Computed values

Y2TiNbGe2 (P-4m2) by r²SCAN → fractional change in magnetic moment per fractional change in volume -0.09, bulk modulus of elasticity 98.3 GPa
Ag3InGa2Se6 (I-4) by r2SCAN+rVV10 → K/G 4.18, longitudinal wave velocity 3.63 km/s, S-wave velocity VS 1.55 km/s, average sound velocity 1.75 km/s, Debye temperature θD 177 K, κph,min 0.43 W/m-K
Cs2UO2Se2 (C2/m) by r2SCAN shifted to the HSE06 gap+SOC → RI (long-wavelength limit) 2.13, clamped-ion dielectric permittivity ε(∞) 4.52, refractive index at a wavelength of 589 nm 2.48, birefringence in the long-wavelength limit 0.381, optical anisotropy Δn (589 nm) 0.932, direct absorption onset at α = 1 μm⁻¹ 2.15 eV
Rb3MgMn2F9 (P-3m1) by r2SCAN+U → mean atomic volume 14.6 A^3/atom
SrMg2NiF8 (Cmmm) by r2SCAN+U → ⟨V_Bader⟩(Sr) 16.0 Å3, ⟨V_Bader⟩(Mg) 4.8 Å3, ⟨V_Bader⟩(Ni) 9.0 Å3, ⟨V_Bader⟩(F) 14.9 Å3
Ta3W (R-3m) by r²SCAN → occupation n_5d per Ta atom 4.0, band center ε_5d − EF of occupied Ta states -1.88 eV, occupation n_5d per W atom 5.0, band center ε_5d − EF of occupied W states -2.03 eV
ScIr5P (P4/mmm) by r²SCAN → imaginary part of the dielectric constant due to interband transitions at 0.5 eV 60, imaginary part of the dielectric constant due to interband transitions at 0.75 eV 52, imaginary part of the dielectric constant due to interband transitions at 1 eV 52, imaginary part of the dielectric constant due to interband transitions at 1.25 eV 32, imaginary part of the dielectric constant due to interband transitions at 1.5 eV 30, imaginary part of the dielectric constant due to interband transitions at 2 eV 20
Ru2CrGa (Fm-3m) by r²SCAN → CIE 1976 lightness 82, CIE 1976 a* coordinate -1, b* value -2, chroma C* 2
Y6CoSb2 (P-62m) by r2SCAN+rVV10 → PDOS(EF) of yttrium 4d orbitals per eV per atom of Y 0.63, PDOS(EF) of cobalt 3d orbitals per eV per atom of Co 0.32, PDOS(EF) of antimony 5s orbitals per eV per atom of Sb 0.009, PDOS(EF) of antimony 5p orbitals per eV per atom of Sb 0.061
CoPa2MoO8 (I-4) by r2SCAN+U → valence band effective density of states Nv at 300 K 5.2e+20 per cm³, VB1–VB2 splitting in the spin channel of the VBM 0.09 eV, E_VBM − E_VBM(opposite spin) 0.83 eV
SrPdAgSi2 (I-4m2) by r²SCAN → PDOS(EF) of strontium 4d orbitals per eV per atom of Sr 0.40, PDOS(EF) of palladium 4d orbitals per eV per atom of Pd 0.32, PDOS(EF) of silver 4d orbitals per eV per atom of Ag 0.092, PDOS(EF) of silicon 3p orbitals per eV per atom of Si 0.45
SrLa2Si2 (P4/mbm) by r²SCAN → PDOS(EF) of strontium 4d orbitals per eV per atom of Sr 0.25, PDOS(EF) of lanthanum 5d orbitals per eV per atom of La 0.57, PDOS(EF) of lanthanum 4f orbitals per eV per atom of La 0.042, PDOS(EF) of silicon 3p orbitals per eV per atom of Si 0.10
Ba2SnAsP (P2_1/m) by r2SCAN+rVV10 → energy separation between the two highest valence bands 0.18 eV
MgCdTeSe (Cc) by r2SCAN+rVV10 shifted to the HSE06 gap → RI (long-wavelength limit) 2.38, clamped-ion dielectric permittivity ε(∞) 5.66, refractive index at a wavelength of 589 nm 2.58, birefringence in the long-wavelength limit 0.009, optical anisotropy Δn (589 nm) 0.014, direct absorption onset at α = 1 μm⁻¹ 2.46 eV
Cs2PbIBrCl2 (I4mm) by r2SCAN+rVV10 shifted to the HSE06 gap → direct absorption onset at α = 1 μm⁻¹ 3.19 eV, computed absorption onset energy minus bandgap 0.01 eV, direct absorption onset at α = 10 μm⁻¹ 4.19 eV, absorption coefficient at 589 nm from direct transitions 0.00 per μm, ideal solar cell efficiency for a 0.5 μm thick absorber with direct absorption only 2.8 %
Ga2CrNpO8 (Cmmm) by r²SCAN → energy above hull (E_hull) 63 meV atom⁻¹, cohesive energy per atom 5.36 eV atom⁻¹, density 7.14 g/cm³, DFT+SOC formation energy -2.369 eV atom⁻¹